Calculated properties

Amm2 SrNb6O16(010) on Fm-3m MgSe(100) / r2SCAN+rVV10 with HSE06 band edges / valence offset (film less substrate) -2.97 eV / conduction offset (film less substrate) -2.37 eV
I-42d MgSiAs2(110) on I-42d AgInS2(110) / hybrid DFT (HSE06) (remark: this method missed its lab check) / valence offset (film less substrate) 0.50 eV / conduction offset (film less substrate) 0.79 eV
orthorhombic PtO2(100)/orthorhombic GeSe(100) interface / r2SCAN+rVV10 with HSE06 band edges / valence offset (film less substrate) -1.28 eV / conduction offset (film less substrate) -0.49 eV
trigonal Sm2O2Se(01-11)/cubic Cu3VSe4(100) interface / r2SCAN+rVV10 with HSE06 band edges (remark: 4f levels left out) / valence offset (film less substrate) -0.13 eV / conduction offset (film less substrate) 1.15 eV
cubic PbSe(110)/cubic Gd2O3(110) interface / r2SCAN+rVV10 with HSE06 band edges (remark: 4f levels left out) / valence offset (film less substrate) 2.25 eV
P-3m1 Ac2O3(0001) on P-31m InSiTe3(0001) / r2SCAN+rVV10 with HSE06 band edges / valence offset (film less substrate) -0.36 eV / conduction offset (film less substrate) 3.65 eV
Pnnm In4Se3(010) on Fm-3m Cs2PbCl6(110) / r2SCAN+rVV10 with HSE06 band edges / valence offset (film less substrate) 2.26 eV / conduction offset (film less substrate) 0.46 eV
cubic CdF2(110)/rhombohedral ZnSnF6(01-12) interface / r2SCAN+rVV10 with HSE06 band edges / valence offset (film less substrate) 3.35 eV / conduction offset (film less substrate) 2.25 eV